Computed values

According to DD-r²SCAN + one-dimensional multiphonon theory with HSE06 coupling, the point defect Cu<sub>Si</sub> in orthorhombic disilicon dinitride oxide (Si<sub>2</sub>N<sub>2</sub>O) (Cmc2<sub>1</sub>) (net spin 4 μB at charge +1 and 3 μB at charge 0) (remark: from an extrapolated curve; such values missed their lab check badly, and real capture can be far faster) has a hole-capture cross section of the 0 charge state at 300 K, direct multiphonon process of 6e-16 cm².
At the LAK with a full core hole on r²SCAN geometries level, an O atom (neighbours Ga at 1.87 Å (which has 4 O), Ga at 1.93 Å (4 O), Ga at 1.95 Å (5 O); 2.26 Å from the defect) at an O vacancy (charge 0; the missing O was bonded to 1 In and 2 Ga; nearest metals Ga at 1.6 Å, Ga at 2.1 Å, In at 2.2 Å, Ga at 3.0 Å and Ga at 3.3 Å) in amorphous In-Ga oxide (In:Ga = 1:5) (remark: such values missed their lab check; a learned potential made the glass) shows a shift in the O K-edge absorption threshold with respect to the same atom without the defect of -0.20 eV and a shift in the center of gravity of the O K-edge absorption relative to the same atom without the defect of 0.33 eV.
At the HSE06 on r²SCAN geometries level, Sn-doped α-Ga<sub>2</sub>O<sub>3</sub> (R-3c) with 6.25% of the Ga sites substituted (2.6×10²¹ cm⁻³) (periodic array of neutral dopants, at the undoped r2SCAN lattice, no spin-orbit coupling) (remark: this method missed its lab check) shows a computed ΔE<sub>g</sub> on doping (host-like band edges) of -0.355 eV.
According to r²SCAN on HSE06 geometries, the (v<sub>O</sub> + La<sub>Zr</sub>) complex in zircon-type ZrSiO<sub>4</sub> (charge +2, spin 1/2, about C1 symmetry, nucleus: O with 1 Si at 1.60 Å, 1 Zr at 2.15 Å and 1 La at 2.44 Å, 2.43 Å from the atom with the most spin) (remark: the defect's images may have set the spin's place; in a test radical the isotropic part was over 25% off the all-electron value) has an isotropic ¹⁷O hyperfine constant A<sub>iso</sub> of -10.7 MHz and an anisotropic ¹⁷O hyperfine coupling constant b (A∥ = a + 2b) of -18.3 MHz.
At the r²SCAN level, an O atom (bonded to 2 In and 2 Zn; 3.32 Å from the defect) at an O vacancy holding two H (charge 0; as two H on metals; the missing O was bonded to 2 In and 2 Zn; nearest metals In at 2.0 Å, Zn at 2.1 Å, Zn at 2.2 Å, In at 2.9 Å and Ga at 3.1 Å) in amorphous indium gallium zinc oxide with an atomic ratio of In:Ga:Zn = 1:1:4 (remark: such values missed their lab check; a learned potential made the glass) shows a ¹⁷O quadrupole coupling C_Q (eQV_zz/h) of 2.88 MHz and a η<sub>Q</sub> of 0.38.
According to rev-vdW-DF2, the band of the Ge-H stretch of GeH2 bonded to Ge (mixed with the antisymmetric Ge-H stretch of GeH2 bonded to two Ge; the higher in wavenumber of 2 such; one mode per cell) at the reacting site after the step Ge2H6(g) → Ge2H5* + H* (at the two atoms of one dimer (bare Si and bare Ge)) on clean, 2×1-reconstructed (001) face of silicon (2.4 nm² cell) (remark: the product may have lower forms) has a harmonic frequency of 2045 cm^-1.
According to RPBE, the point defect Fe<sub>Ta</sub> in rock-salt tantalum carbide (remark: not checked against measurements) has a trace of the relaxation volume tensor of -1.9 Å3, an on-site magnetic moment of the solute of 2.9 μB, a ΔM<sub>tot</sub> (defective minus pristine cell) of 3.3 μB, a dE_f/dε for biaxial strain in the (001) plane, tension positive of 60 meV/% and a dE_f/dε (uniaxial stress ∥ [100], tensile ε > 0) of 26 meV/%.
At the r²SCAN ΔSCF on r²SCAN+rVV10 geometries level, a Cl atom (bonded to W, and to 2 Ru of the surface) of intact adsorbed WOCl4 on Ru(0001)-(2×2) with 0.25 ML of O in hcp sites (coverage 0.99 per nm²) (remark: its lab check passed, but had no case like this; at best metastable, as a reacted form is lower) shows a Cl 2p3/2 core-level binding energy (CLBE, Fermi-level reference, aligned to one measured peak) of 198.91 eV.
According to r²SCAN+rVV10, an O atom (in C6H13O3V; bonded to C and V; accepting an H bond from O) of the adsorbed product of the step O-VO(OiPr)2* + H → O-VO(OiPr)(OCMe2)* + H2 (earlier: VO(OiPr)3 binds at O-H and loses OiPr as iPrOH) on α-cristobalite SiO2(101) with 4.9 single silanols per nm² (coverage 0.61 per nm²) (remark: the product may have lower forms) has a length of the O–C bond of 1.43 Å, a length of the O–V bond of 1.85 Å, a r(H···A) as hydrogen-bond acceptor from O–H of 1.67 Å and a height z (z = 0 at the top heavy atom of the adsorbate-free surface) of 1.3 Å.
According to PBEsol ΔSCF on r²SCAN+rVV10 geometries, a surface W atom (bonded to 10 W, and to Cl of the adsorbate; level with the adsorbate-free surface's top heavy atom; one of 4 alike) beside the adsorbed product of the step BCl3 → BCl2* + Cl* on clean W(110) (coverage 0.88 per nm²) (remark: its lab check passed, but had no case like this; the product may have lower forms) has a W 4f7/2 core-level binding energy (CLBE, Fermi-level reference, aligned to one measured peak) of 31.25 eV and a W 4f7/2 relative binding energy (substrate line set to zero) of -0.14 eV.
According to r²SCAN+rVV10, Ni_2 cluster on the clean TiC(100) surface (lowest form found, unreacted with the surface) (remark: this method missed its lab check) has a per-atom dissociation energy of the supported cluster into isolated adatoms of 0.31 eV, a ΔE for detaching one adatom to infinite separation on the surface of 0.62 eV, a formation energy per atom relative to the bulk metal of 1.28 eV and a per-atom atomisation energy of the adsorbed cluster into gas-phase atoms, leaving the clean slab of 3.57 eV.
According to binary-encounter-Bethe (BEB) theory on G0W0 levels//ωB97X-D3(BJ), gaseous MoFCl5 (name: pentachlorofluoromolybdenum) (remark: not checked against measurements) has a σ<sub>ion</sub> (total, electron impact, 100 eV) of 22.0 Å², a σ<sub>ion</sub> (total, electron impact, 200 eV) of 17.4 Å², a σ<sub>ion</sub> (total, electron impact, 500 eV) of 10.2 Å² and a σ<sub>ion</sub> (total, electron impact, 1000 eV) of 6.14 Å².